Computed values

bare Mo(110) versus AlN(0001), with NH2 on three in four of the top Al atoms and NH3 on the rest, initial uptake of MoO2Cl2 after the inhibitor pyridine (100 Pa; a full layer wherever it stays), precursor at 10 Pa
functional: transition-state theory on rev-vdW-DF2//r2SCAN+rVV10 (no better than guessing on published processes)
remark: this method missed its lab check on sticking probabilities; first steps on ideal surfaces, not a film's selectivity; the limits are for a further step that takes 1 s or no time; this approach missed its lab check on selectivity; uptake on AlN is rough; uptake on Mo(110) is rough
lower limit of the common logarithm of the Mo(110)-to-AlN uptake-rate ratio at 250 °C: 1.6
lower limit of the common logarithm of the Mo(110)-to-AlN uptake-rate ratio at 400 °C: 1.4
lower limit of the common logarithm of the Mo(110)-to-AlN uptake-rate ratio at 550 °C: 1.4
upper bound on log10 of the uptake-rate ratio, Mo(110) to AlN, at 250 °C: 4.7
upper bound on log10 of the uptake-rate ratio, Mo(110) to AlN, at 400 °C: 3.9
upper bound on log10 of the uptake-rate ratio, Mo(110) to AlN, at 550 °C: 3.4